DFT results

The etch step (*Si)2(*SiCl)Si• + IF5(g) → (*Si)2(*SiCl)SiF + IF4(g) (the dangling bond taking F from IF5) on Si(100)-(2×1), with one Cl on each dimer atom (1.18 nm² cell) was studied in RPBE//r2SCAN+rVV10 (remark: not checked against measurements), where its adsorption energy before reaction (negative if bound) equals 0.21 eV and its reaction energy (from the separated reactants to the separated products) equals -1.94 eV.